{"formula": "wurtzite BeO", "sg": "P63mc", "case": "C on Be's site, charge -4, C relaxed off the site, like an interstitial beside a vacancy, no free-carrier scattering, 1e20 defects/cm³, averaged over directions", "xc": "HSE06 (partly with r²SCAN force constants) + T-matrix and Boltzmann transport", "remark": "the same calculation in r2SCAN missed its lab check on dopants that give free carriers", "lattice thermal conductivity at 300 K with defect scattering from the mass difference only [W/(m K)]": 371}
{"formula": "clean (100)-oriented TiN surface", "case": "reaction [C4H9O3P]H* + MoCl5 → [C4H9O3P]MoCl4* + HCl at a full inhibitor layer of butylphosphonic acid (bound by BuPO3H2 → PC4H10O3* + ½ H2; 5.6 per nm²), less one molecule per cell,, 1.78 nm² cell, gas at 10 Pa", "xc": "transition-state theory on r²SCAN+rVV10", "remark": "not checked against measurements; an unconfirmed saddle; each molecule is taken to wait as the bound ion; other bonds change too; the adsorbed precursor is ionized, so this holds only at about one per cell; the separated products may be too high; with estimated vibrations", "log10(net TOF / s⁻¹) at 250 °C, without competing reactions": 1.2, "log10(net TOF / s⁻¹) at 400 °C, without competing reactions": 2.4, "log10(net TOF / s⁻¹) at 550 °C, without competing reactions": 1.6}
{"formula": "zinc-blende ZnS", "sg": "F-43m", "case": "interstitial H next to interstitial H, in its lowest form at each charge", "xc": "DFT (r2SCAN)", "remark": "not checked against measurements", "relaxation volume ΔV_rel of the 0 charge state [Å3]": 6.9, "min. slope of formation energy vs. (001) biaxial tensile strain across orientational variants of the defect, charge 0 [meV/%]": -35, "upper bound over defect orientations of the formation energy change per unit tensile biaxial strain in the (001) plane, defect charge 0 [meV/%]": -23, "strain derivative of the defect formation energy for uniaxial stress along [110] (tensile strain positive), charge state 0, minimum over defect orientations [meV/%]": -18, "strain sensitivity of the defect formation energy under [110] uniaxial tensile stress, signed maximum over orientations (q = 0) [meV/%]": -12}
{"formula": "Ca-doped tetragonal (P42/nmc) ZrO2 with Ca on 9.38% of cation sites and compensating vacancies on 4.69% of O sites", "case": "stress-free, one quasi-random Zr29Ca3O61 cell", "xc": "DFT (PBEsol)", "remark": "not checked against measurements", "short lattice constant of the pseudocubic cell [Å]": 5.092, "intermediate pseudocubic lattice parameter [Å]": 5.113, "longest pseudocubic lattice constant [Å]": 5.134}
{"formula": "low quartz (SiO2)", "case": "F_O–Ge_Si complex, charge +1, atom: F with 1 Si at 1.70 Å and 1 Ge at 1.95 Å, part of the defect", "xc": "HSE06 ΔSCF on r²SCAN geometries", "remark": "such values missed their lab check, which had only other elements", "ΔEB(F 1s) relative to F_O (q = +1) [eV]": -0.75}
{"formula": "SiH3Cl(ads) on bare α-phase Al2O3(0001)", "case": "coverage 0.73 per nm², reacted: split into SiH3 (on O) and Cl (on Al), 1 Si-Cl bond opened", "xc": "r²SCAN+rVV10", "remark": "not checked against measurements; other products may be lower", "E_ads for reactive adsorption from the gas phase (negative if exothermic) [eV]": -2.02}
{"formula": "NH3 adsorbed on OH/H2O-terminated GaN(0001), 3 OH and 1 H2O per 4 top Ga atoms", "case": "coverage 0.95 per nm², intact", "xc": "r²SCAN+rVV10", "remark": "the slab has an unscreened polarization field; the surface is metastable, as it has a lower form; at best metastable, as a reacted form is lower in r2SCAN+rVV10", "shortest H-bond distance r(H···N), surface O-H donor [Å]": 1.66, "largest change in d(N–H) from the free to the adsorbed molecule [Å]": 0.004}
{"formula": "amorphous InGaZnO4", "case": "Zn atom (bonded to 4 O; to 5 O without the defect; 2.32 Å from the defect) at an O vacancy (charge +2; the missing O was bonded to 1 Ga and 3 Zn; nearest metals Zn at 2.1 Å, Zn at 2.1 Å, Ga at 2.1 Å, Zn at 2.3 Å and Ga at 3.1 Å)", "xc": "HSE06 on r²SCAN geometries", "remark": "such values missed their lab check; a learned potential made the glass", "QCC C_Q for Zn-67 [MHz]": -32.8}